When monolayer SiGeSeTe adopting the SnS structure, with Si and Te located above Ge and Se (after relaxation of an initially polar structure) is calculated with HSE06 on r2SCAN+rVV10 geometries (remark: not checked against measurements; another form is lower than the polar one), the in-plane 2D polarization is 447 pC/m, the electrostatic potential step (vacuum above minus below) is -0.240 V and the effective charge of a metal atom over its polar displacement is 5.8 e.